Simulation summary

When trigonal SrCsAsCl$_{6}$ (P312) is calculated with HSE06 hybrid DFT, the calculated band gap is 4.53 eV.

We ran r2SCAN meta-GGA on monoclinic NpNaKO$_{3}$ (P2$_{1}$/m) and found that its calculated band gap is 1.07 eV.

We ran HSE06 hybrid DFT on trigonal CaBaLi$_{2}$As$_{2}$ (P$\bar{3}$m1) and found that its calculated band gap is 1.22 eV.

We ran HSE06 hybrid DFT on hexagonal CaSrSe$_{2}$ (P6$_{3}$/mmc) and found that its calculated band gap is 2.78 eV.